Simulation summary

An O atom (neighbours Ga at 1.81 Å (which has 4 O), Ga at 1.84 Å (5 O), Ga at 1.90 Å (5 O)) in Ga$_2$O$_3$ (amorphous) (defect-free, melt-quenched sample 1, broadened by 1 eV, energy scale aligned to the experimental peak of ZnO) was studied in r2SCAN with a full core hole (remark: not checked against measurements; a learned potential made the glass), where its peak cross-section of the O K-edge absorption (1st of 2 peaks) equals 1.41 Mb and its peak cross-section of the O K-edge absorption (2nd of 2 peaks) equals 0.72 Mb.

An O atom (neighbours Zn at 1.97 Å (which has 4 O), In at 2.23 Å (6 O), In at 2.26 Å (6 O), In at 2.27 Å (6 O)) in melt-quenched amorphous InGaZnO$_4$ (quench rate 3 K/ps) (defect-free, melt-quenched sample 4, broadened by 1 eV, energy scale aligned to the experimental peak of ZnO) was studied in r2SCAN with a full core hole (remark: not checked against measurements; a learned potential made the glass), where its peak cross-section of the O K-edge absorption (1st of 3 peaks) equals 1.25 Mb, its peak cross-section of the O K-edge absorption (2nd of 3 peaks) equals 0.75 Mb and its peak cross-section of the O K-edge absorption (3rd of 3 peaks) equals 0.66 Mb.

An O atom (neighbours Zn at 2.02 Å (which has 4 O), Zn at 2.04 Å (4 O), In at 2.13 Å (5 O), In at 2.57 Å (6 O), In at 2.62 Å (5 O); 1.77 Å from the defect) at an O vacancy (charge +2; the missing O was bonded to 3 In and 1 Zn; nearest metals In at 2.0 Å, In at 2.2 Å, In at 2.6 Å, Zn at 2.8 Å and Zn at 2.9 Å) in amorphous ternary oxide containing indium and zinc in a mole ratio of 1 to 3 (1 eV broadening applied, energy calibrant: measured ZnO peak) was studied in r2SCAN with half a core hole (remark: not checked against measurements; a learned potential made the glass; includes a lasting rearrangement of the glass), where its peak cross-section of the O K-edge absorption (1st of 4 peaks) equals 1.17 Mb, its peak cross-section of the O K-edge absorption (2nd of 4 peaks) equals 0.86 Mb, its peak cross-section of the O K-edge absorption (3rd of 4 peaks) equals 0.51 Mb and its peak cross-section of the O K-edge absorption (4th of 4 peaks) equals 0.50 Mb.

An O atom (neighbours Ga at 1.87 Å (which has 4 O), Zn at 1.95 Å (4 O), Zn at 2.03 Å (5 O), Zn at 2.20 Å (5 O); 3.74 Å from the defect) at an O vacancy (charge +2; the missing O was bonded to 1 In, 1 Ga and 1 Zn; nearest metals Ga at 1.9 Å, In at 2.1 Å, Zn at 2.3 Å, Zn at 3.2 Å and Zn at 3.3 Å) in amorphous In-Ga-Zn-O (In:Ga:Zn = 1:1:4) (1 eV broadening applied, energy calibrant: measured ZnO peak) was studied in LAK with a full core hole on r2SCAN geometries (remark: not checked against measurements; a learned potential made the glass; includes a lasting rearrangement of the glass), where its peak cross-section of the O K-edge absorption (1st of 2 peaks) equals 1.44 Mb and its peak cross-section of the O K-edge absorption (2nd of 2 peaks) equals 0.53 Mb.

Within LAK with a full core hole on r2SCAN geometries, an O atom (neighbours Ga at 1.83 Å (which has 5 O), In at 2.05 Å (5 O), In at 2.12 Å (5 O)) in amorphous ternary oxide containing indium and gallium in a mole ratio of 1 to 1 (defect-free, melt-quenched sample 4, broadened by 1 eV, energy scale aligned to the experimental peak of ZnO) (remark: not checked against measurements; a learned potential made the glass) is found to have a peak cross-section of the O K-edge absorption (1st of 2 peaks) of 0.75 Mb and a peak cross-section of the O K-edge absorption (2nd of 2 peaks) of 1.20 Mb.

An O atom (neighbours Zn at 1.96 Å (which has 4 O), Zn at 2.06 Å (4 O), In at 2.11 Å (6 O), In at 2.13 Å (5 O)) in amorphous In-Ga-Zn-O (In:Ga:Zn = 3:1:2) (defect-free, melt-quenched sample 4, broadened by 1 eV, energy scale aligned to the experimental peak of ZnO) was studied in r2SCAN with half a core hole (remark: not checked against measurements; a learned potential made the glass), where its peak cross-section of the O K-edge absorption (1st of 3 peaks) equals 1.37 Mb, its peak cross-section of the O K-edge absorption (2nd of 3 peaks) equals 0.78 Mb and its peak cross-section of the O K-edge absorption (3rd of 3 peaks) equals 0.57 Mb.

An O atom (neighbours In at 2.07 Å (which has 5 O), In at 2.15 Å (6 O), In at 2.17 Å (5 O)) in amorphous In-Ga-Zn-O (In:Ga:Zn = 2:1:1) (defect-free, melt-quenched sample 2, broadened by 1 eV, energy scale aligned to the experimental peak of ZnO) was studied in LAK with a full core hole on r2SCAN geometries (remark: not checked against measurements; a learned potential made the glass), where its peak cross-section of the O K-edge absorption (1st of 3 peaks) equals 0.91 Mb, its peak cross-section of the O K-edge absorption (2nd of 3 peaks) equals 0.79 Mb and its peak cross-section of the O K-edge absorption (3rd of 3 peaks) equals 0.39 Mb.

Within r2SCAN with half a core hole, an O atom (neighbours Ga at 1.82 Å (which has 4 O), Ga at 1.83 Å (4 O), Zn at 2.11 Å (4 O)) in amorphous In-Ga-Zn oxide (In:Ga:Zn = 1:3:2) (defect-free, quenched sample 2, 1 eV broadening, energy scale calibrated to ZnO's measured peak) (remark: not checked against measurements; a learned potential made the glass) is found to have a peak cross-section of the O K-edge absorption (1st of 5 peaks) of 1.07 Mb, a peak cross-section of the O K-edge absorption (2nd of 5 peaks) of 1.05 Mb, a peak cross-section of the O K-edge absorption (3rd of 5 peaks) of 0.87 Mb, a peak cross-section of the O K-edge absorption (4th of 5 peaks) of 0.69 Mb and a peak cross-section of the O K-edge absorption (5th of 5 peaks) of 0.47 Mb.

Within LAK with a full core hole on r2SCAN geometries, an O atom (of a hydroxyl; neighbours In at 2.12 Å (which has 6 O), In at 2.31 Å (6 O); H at 0.967 Å; 0.97 Å from the defect) at interstitial H (charge +1; as a hydroxyl; nearest metals In at 2.7 Å, Ga at 2.9 Å, In at 2.9 Å, Ga at 3.2 Å and Ga at 3.3 Å) in amorphous In-Ga-Zn-O (In:Ga:Zn = 1:2:1) (1 eV broadening applied, energy calibrant: measured ZnO peak) (remark: not checked against measurements; a learned potential made the glass; includes a lasting rearrangement of the glass) is found to have a peak cross-section of the O K-edge absorption (1st of 2 peaks) of 1.36 Mb and a peak cross-section of the O K-edge absorption (2nd of 2 peaks) of 0.58 Mb.

An O atom (of a hydroxyl; neighbours In at 2.23 Å (which has 6 O), In at 2.28 Å (6 O), In at 2.29 Å (6 O); H at 0.986 Å; 0.99 Å from the defect) at interstitial H (charge +1; as a hydroxyl; nearest metals In at 2.9 Å, In at 2.9 Å, In at 2.9 Å, In at 3.1 Å and In at 3.1 Å) in In$_2$O$_3$ (amorphous) (1 eV broadening applied, energy calibrant: measured ZnO peak) was studied in LAK with a full core hole on r2SCAN geometries (remark: not checked against measurements; a learned potential made the glass), where its peak cross-section of the O K-edge absorption (the only peak) equals 1.14 Mb.

Within r2SCAN with a full core hole, an O atom (neighbours Ga at 1.89 Å (which has 5 O), In at 2.03 Å (4 O), In at 2.17 Å (5 O); 2.61 Å from the defect) at an O vacancy (charge +2; the missing O was bonded to 4 In; nearest metals In at 2.4 Å, Ga at 2.4 Å, In at 2.6 Å, In at 2.7 Å and In at 2.7 Å) in amorphous In-Ga-Zn-O (In:Ga:Zn = 3:1:1) (1 eV broadening applied, energy calibrant: measured ZnO peak) (remark: not checked against measurements; a learned potential made the glass; the structure isn't a minimum in HSE06) is found to have a peak cross-section of the O K-edge absorption (1st of 4 peaks) of 0.92 Mb, a peak cross-section of the O K-edge absorption (2nd of 4 peaks) of 0.74 Mb, a peak cross-section of the O K-edge absorption (3rd of 4 peaks) of 0.44 Mb and a peak cross-section of the O K-edge absorption (4th of 4 peaks) of 0.43 Mb.

An O atom (neighbours Ga at 1.80 Å (which has 4 O), Zn at 2.06 Å (5 O), In at 2.09 Å (6 O)) in amorphous In-Ga-Zn-O (In:Ga:Zn = 2:2:1) (defect-free, melt-quenched sample 4, broadened by 1 eV, energy scale aligned to the experimental peak of ZnO) was studied in r2SCAN with a full core hole (remark: not checked against measurements; a learned potential made the glass), where its peak cross-section of the O K-edge absorption (1st of 3 peaks) equals 1.01 Mb, its peak cross-section of the O K-edge absorption (2nd of 3 peaks) equals 1.00 Mb and its peak cross-section of the O K-edge absorption (3rd of 3 peaks) equals 0.41 Mb.

An O atom (neighbours Ga at 1.87 Å (which has 4 O), Zn at 1.88 Å (3 O), Zn at 1.91 Å (4 O); 2.86 Å from the defect) at an O vacancy (charge +2; the missing O was bonded to 2 In and 2 Zn; nearest metals In at 2.4 Å, Zn at 2.5 Å, Zn at 2.5 Å, In at 2.7 Å and Zn at 3.0 Å) in amorphous In-Ga-Zn-O (In:Ga:Zn = 5:1:3) (1 eV broadening applied, energy calibrant: measured ZnO peak) was studied in LAK with a full core hole on r2SCAN geometries (remark: not checked against measurements; a learned potential made the glass), where its peak cross-section of the O K-edge absorption (1st of 4 peaks) equals 0.88 Mb, its peak cross-section of the O K-edge absorption (2nd of 4 peaks) equals 0.83 Mb, its peak cross-section of the O K-edge absorption (3rd of 4 peaks) equals 0.51 Mb and its peak cross-section of the O K-edge absorption (4th of 4 peaks) equals 0.42 Mb.

An O atom (neighbours Zn at 1.91 Å (which has 4 O), In at 2.14 Å (5 O), In at 2.21 Å (6 O), Zn at 2.24 Å (5 O)) in amorphous In-Ga-Zn-O (In:Ga:Zn = 2:1:2) (defect-free, melt-quenched sample 2, broadened by 1 eV, energy scale aligned to the experimental peak of ZnO) was studied in r2SCAN with a full core hole (remark: not checked against measurements; a learned potential made the glass), where its peak cross-section of the O K-edge absorption (1st of 3 peaks) equals 1.07 Mb, its peak cross-section of the O K-edge absorption (2nd of 3 peaks) equals 0.75 Mb and its peak cross-section of the O K-edge absorption (3rd of 3 peaks) equals 0.65 Mb.

Within r2SCAN with half a core hole, an O atom (neighbours Ga at 1.84 Å (which has 5 O), Zn at 1.96 Å (4 O), In at 2.09 Å (6 O)) in amorphous In-Ga-Zn-O (In:Ga:Zn = 1:1:2) (defect-free, melt-quenched sample 1, broadened by 1 eV, energy scale aligned to the experimental peak of ZnO) (remark: not checked against measurements; a learned potential made the glass) is found to have a peak cross-section of the O K-edge absorption (1st of 2 peaks) of 1.18 Mb and a peak cross-section of the O K-edge absorption (2nd of 2 peaks) of 1.13 Mb.

An O atom (neighbours Zn at 2.02 Å (which has 5 O), In at 2.12 Å (5 O), In at 2.19 Å (6 O), In at 2.23 Å (6 O); 2.54 Å from the defect) at an O vacancy (charge 0; the missing O was bonded to 4 In; nearest metals In at 1.7 Å, In at 2.3 Å, In at 2.6 Å, In at 2.7 Å and Ga at 3.4 Å) in amorphous In-Ga-Zn-O (In:Ga:Zn = 10:1:1) (1 eV broadening applied, energy calibrant: measured ZnO peak) was studied in r2SCAN with a full core hole (remark: not checked against measurements; a learned potential made the glass; it may ionize in a larger cell), where its peak cross-section of the O K-edge absorption (1st of 4 peaks) equals 0.68 Mb, its peak cross-section of the O K-edge absorption (2nd of 4 peaks) equals 0.94 Mb, its peak cross-section of the O K-edge absorption (3rd of 4 peaks) equals 0.66 Mb and its peak cross-section of the O K-edge absorption (4th of 4 peaks) equals 0.38 Mb.

An O atom (of a hydroxyl; neighbours In at 2.23 Å (which has 5 O), In at 2.26 Å (6 O), In at 2.31 Å (5 O); H at 0.995 Å; 1.0 Å from the defect) at interstitial H (charge +1; as a hydroxyl; nearest metals In at 2.6 Å, In at 2.6 Å, In at 2.7 Å, Ga at 2.8 Å and In at 3.0 Å) in amorphous In-Ga-Zn-O (In:Ga:Zn = 4:2:3) (1 eV broadening applied, energy calibrant: measured ZnO peak) was studied in r2SCAN with half a core hole (remark: not checked against measurements; a learned potential made the glass), where its peak cross-section of the O K-edge absorption (1st of 3 peaks) equals 0.91 Mb, its peak cross-section of the O K-edge absorption (2nd of 3 peaks) equals 1.31 Mb and its peak cross-section of the O K-edge absorption (3rd of 3 peaks) equals 0.47 Mb.

Within LAK with a full core hole on r2SCAN geometries, an O atom (neighbours Ga at 2.00 Å (which has 5 O), In at 2.09 Å (5 O), In at 2.14 Å (6 O), In at 2.18 Å (5 O)) in amorphous ternary oxide containing indium and gallium in a mole ratio of 3 to 1 (defect-free, melt-quenched sample 1, broadened by 1 eV, energy scale aligned to the experimental peak of ZnO) (remark: not checked against measurements; a learned potential made the glass) is found to have a peak cross-section of the O K-edge absorption (1st of 3 peaks) of 0.83 Mb, a peak cross-section of the O K-edge absorption (2nd of 3 peaks) of 0.67 Mb and a peak cross-section of the O K-edge absorption (3rd of 3 peaks) of 0.73 Mb.

An O atom (neighbours Zn at 1.94 Å (which has 3 O), Zn at 2.03 Å (4 O), Zn at 2.04 Å (4 O), In at 2.10 Å (5 O); 1.7 Å from the defect) at an O vacancy (charge +2; the missing O was bonded to 1 In and 3 Zn; nearest metals Zn at 2.0 Å, Zn at 2.2 Å, Zn at 2.5 Å, In at 2.6 Å and Zn at 3.4 Å) in amorphous ternary oxide containing indium and zinc in a mole ratio of 1 to 1 (1 eV broadening applied, energy calibrant: measured ZnO peak) was studied in LAK with a full core hole on r2SCAN geometries (remark: not checked against measurements; a learned potential made the glass), where its peak cross-section of the O K-edge absorption (1st of 3 peaks) equals 1.11 Mb, its peak cross-section of the O K-edge absorption (2nd of 3 peaks) equals 0.80 Mb and its peak cross-section of the O K-edge absorption (3rd of 3 peaks) equals 0.52 Mb.

An O atom (neighbours Zn at 1.97 Å (which has 4 O), Zn at 2.08 Å (5 O), In at 2.12 Å (5 O), In at 2.21 Å (6 O)) in amorphous In-Ga-Zn-O (In:Ga:Zn = 4:1:1) (defect-free, melt-quenched sample 4, broadened by 1 eV, energy scale aligned to the experimental peak of ZnO) was studied in LAK with a full core hole on r2SCAN geometries (remark: not checked against measurements; a learned potential made the glass), where its peak cross-section of the O K-edge absorption (1st of 2 peaks) equals 1.00 Mb and its peak cross-section of the O K-edge absorption (2nd of 2 peaks) equals 1.00 Mb.